{"formula": "TaInSn₂O₆", "sg": "P4/mmm, No. 123", "xc": "PBE", "volume [Å³/atom]": 14.0}
{"formula": "AgLiH₂", "sg": "R-3m, No. 166", "xc": "PET-MAD-S 1.6 (machine-learned potential)", "volume [Å³/atom]": 9.5}
{"formula": "HfSeN₂S", "sg": "I-4m2, No. 119", "xc": "PET-MAD-S 1.6 (machine-learned potential)", "volume [Å³/atom]": 15.6}
{"formula": "Ti3S5Se", "case": "sheet, on the lattice of Hf3S5Se", "xc": "r2SCAN", "electron affinity [eV]": 5.69}
{"formula": "Sn₃PbBa₂O₉", "sg": "P4/mmm, No. 123", "case": "ε_[100] = +1%, uniaxial", "xc": "PBE", "remark": "doubtful", "hole mass (harmonic mean over directions) [m_e]": 1.250}
{"formula": "AlBaSiH", "sg": "P3m1, No. 156", "case": "+3% (10-10) biaxial strain, out-of-plane dimension fixed", "xc": "PBE", "energy relative to the unstrained cell [meV/atom]": 12.29, "mean in-plane stress, positive in tension [GPa]": 3.071}
{"formula": "MoW₆Ta", "sg": "P2/m, No. 10", "xc": "PBEsol", "lattice constant a [Å]": 2.742, "lattice constant b [Å]": 4.477, "lattice constant c [Å]": 10.38, "density [g/cm³]": 18.05, "mean distance to the nearest neighbour [Å]": 2.720, "β of the conventional cell [°]": 95.05}
{"formula": "W₆YP₄Cl₄", "sg": "P-1, No. 2", "case": "ε_[010] = -0.8%, uniaxial", "xc": "PBE", "lattice constant a [Å]": 6.557, "lattice constant b [Å]": 6.512, "lattice constant c [Å]": 6.597, "density [g/cm³]": 8.623, "mean distance to the nearest neighbour [Å]": 2.484, "shortest distance from W to its first shell of neighbours [Å]": 2.448}
{"formula": "epsilon-iron monosilicide", "case": "under uniaxial strain of -3% in the [001] direction, other dimensions fixed", "xc": "SevenNet-0 (machine-learned potential)", "lowest optical phonon at the zone centre (negative if imaginary) [cm⁻¹]": 110.9}
{"formula": "InCu₂Ag", "sg": "F-43m, No. 216", "xc": "PET-OMat-S (machine-learned potential)", "formation energy [eV/atom]": 0.08}
{"formula": "chromium trichloride", "case": "sheet, ε_biax = +1% in plane", "xc": "HSE06", "calculated band gap [eV]": 4.08}
{"formula": "ordered Ga₀.₅Al₀.₅Bi", "sg": "Pmc2₁, No. 26", "xc": "MACE-MPA-0 (machine-learned potential)", "shear modulus (Hill average) [GPa]": 17.06, "Young's modulus (Hill average) [GPa]": 45.37, "Poisson's ratio (Hill average)": 0.330, "longitudinal speed of sound in a polycrystal [km/s]": 3.221, "transverse speed of sound in a polycrystal [km/s]": 1.625, "elastic Debye temperature [K]": 169.0}